* elementary step SiHCl₃* + * → SiCl₃* + H* on Mo(321): harmonic transition-state theory on rev-vdW-DF2 (remark: this method missed its lab check on barriers; the path may rise further; it probably has a faster way to split; only an estimate, as no saddle converged; further bonds break past the saddle) log10 of the forward rate constant in s⁻¹ (200 °C) 10.1, log10 of the forward rate constant in s⁻¹ (300 °C) 10.4, log10 of the forward rate constant in s⁻¹ (400 °C) 10.7, log10 of the backward rate constant in s⁻¹ (300 °C, per site at unit coverages) -0.9, log10 of the reaction probability per collision from the gas (300 °C) 0.0
* *CH₂CHCHCH₂ + *O → *CH₂CHCHCH + *OH on Ru(0001): harmonic transition-state theory on r²SCAN+rVV10//rev-vdW-DF2 (remark: the same calculation in rev-vdW-DF2 missed its lab check on barriers) log10 of the forward rate constant in s⁻¹ (200 °C, per site at unit coverages) -2.3, log10 of the forward rate constant in s⁻¹ (300 °C, per site at unit coverages) 0.5, log10 of the forward rate constant in s⁻¹ (400 °C, per site at unit coverages) 2.4, log10 of the backward rate constant in s⁻¹ (300 °C, per site at unit coverages) 4.1
* SiCl₃OCH(CH₃)₂* → SiCl₂OCH(CH₃)₂* + Cl* on C49 TiSi₂(021) (Si-terminated, a < c < b setting): harmonic transition-state theory on r²SCAN+rVV10//rev-vdW-DF2 (remark: the same calculation in rev-vdW-DF2 missed its lab check on barriers; the saddle is mainly another motion than the bond's breaking) log10 of the forward rate constant in s⁻¹ (200 °C) 4.4, log10 of the forward rate constant in s⁻¹ (300 °C) 5.7, log10 of the forward rate constant in s⁻¹ (400 °C) 6.7, log10 of the backward rate constant in s⁻¹ (300 °C, per site at unit coverages) -4.1, log10 of the reaction probability per collision from the gas (300 °C) -6.9
* *CHC + *O → *C2 + *OH on Co(0001): harmonic transition-state theory on rev-vdW-DF2 (remark: this method missed its lab check on barriers) log10 of the forward rate constant in s⁻¹ (200 °C, per site at unit coverages) -2.0, log10 of the forward rate constant in s⁻¹ (300 °C, per site at unit coverages) 0.7, log10 of the forward rate constant in s⁻¹ (400 °C, per site at unit coverages) 2.6, log10 of the backward rate constant in s⁻¹ (300 °C, per site at unit coverages) 7.3
* CCCC(CF)O(ads) → CCCC(C)O(ads) + F(ads) on Al-terminated θ-phase CuAl₂(001): harmonic transition-state theory on RPBE//rev-vdW-DF2 (remark: the surface itself rearranges) log10 of the forward rate constant in s⁻¹ (200 °C) 13.0, log10 of the forward rate constant in s⁻¹ (300 °C) 13.1, log10 of the forward rate constant in s⁻¹ (400 °C) 13.1, log10 of the backward rate constant in s⁻¹ (300 °C, per site at unit coverages) -6.7
* reaction Ti(N(CH3)2)2Cl* + AlH3Cl* → TiH(N(CH3)2)2Cl* + AlH2Cl* on Al-terminated γ-TiAl(110): harmonic transition-state theory on optB88-vdW//rev-vdW-DF2 (remark: the same calculation in rev-vdW-DF2 missed its lab check on barriers; a bond is so stretched that an adsorbate may be little more than its pieces) log10 of the forward rate constant in s⁻¹ (200 °C, per site at unit coverages) 9.3, log10 of the forward rate constant in s⁻¹ (300 °C, per site at unit coverages) 9.9, log10 of the forward rate constant in s⁻¹ (400 °C, per site at unit coverages) 10.4, log10 of the backward rate constant in s⁻¹ (300 °C, per site at unit coverages) 8.8
* CH₂NH(ads) → CH₂N(ads) + H(ads) on Si-terminated IrSi(011) (axes b < a < c): harmonic transition-state theory on r²SCAN+rVV10//rev-vdW-DF2 (remark: the same calculation in rev-vdW-DF2 missed its lab check on barriers) log10 of the forward rate constant in s⁻¹ (200 °C) 3.8, log10 of the forward rate constant in s⁻¹ (300 °C) 5.7, log10 of the forward rate constant in s⁻¹ (400 °C) 7.0, log10 of the backward rate constant in s⁻¹ (300 °C, per site at unit coverages) 6.3, log10 of the reaction probability per collision from the gas (300 °C) 0.0
* MoO(NH₃)Cl₄* → MoO(HCl)(NH₂)Cl₃* on the Mo/N-terminated β-Mo₂N(001) surface: harmonic transition-state theory on r²SCAN+rVV10//rev-vdW-DF2 (remark: the same calculation in rev-vdW-DF2 missed its lab check on barriers) log10 of the forward rate constant in s⁻¹ (200 °C) -4.8, log10 of the forward rate constant in s⁻¹ (300 °C) -2.0, log10 of the forward rate constant in s⁻¹ (400 °C) 0.0